{"formula": "Zr8O2N7", "sg": "P3m1", "xc": "r2SCAN meta-GGA", "heat of formation [eV/atom]": -2.19}
{"formula": "SnCuTi", "sg": "P63mc", "xc": "r2SCAN meta-GGA", "heat of formation [eV/atom]": -0.24}
{"formula": "Ac4Be3O9", "sg": "R3", "xc": "r2SCAN meta-GGA", "heat of formation [eV/atom]": -3.33}
{"formula": "Lu3Al5O12", "sg": "Ia-3d", "xc": "HSE06 hybrid DFT", "heat of formation [eV/atom]": -3.39}
{"formula": "Zn2Y11SrSe10", "sg": "P4/nmm", "xc": "r2SCAN meta-GGA", "heat of formation [eV/atom]": -1.78}
{"formula": "Ga4AgAs3Se2", "sg": "I-4m2", "xc": "r2SCAN+rVV10", "heat of formation [eV/atom]": -0.46}
{"formula": "SnOs2Sc4Ba", "sg": "P4mm", "xc": "r2SCAN+rVV10", "heat of formation [eV/atom]": -0.46}
{"formula": "NbPo2", "sg": "P63/mmc", "xc": "r2SCAN+rVV10", "heat of formation [eV/atom]": -0.23}